DFT results

Formula & Case & Functional & Remark & Initial-state O 1s binding-energy shift (relative to its element's mean in the defect-free film) [eV] & Initial-state O 1s binding-energy shift (relative to the same atom without the defect) [eV] \\
\hline
amorphous InGaZnO$_{4}$ with a low mass density of 5.24 g cm⁻³ & O atom (bonded to 3 In; 3.80 Å from the defect) at an O vacancy holding one H (charge +1; as H on metal; the missing O was bonded to 2 In and 1 Zn; nearest metals In at 2.0 Å, In at 2.1 Å, Zn at 2.2 Å, Zn at 3.1 Å and Ga at 3.2 Å) & r2SCAN & not checked against measurements; a learned potential made the glass; without the cell's charged background, about 0.2 eV higher per unit of positive charge; with the core hole its sign may differ & -0.50 & -0.18 \\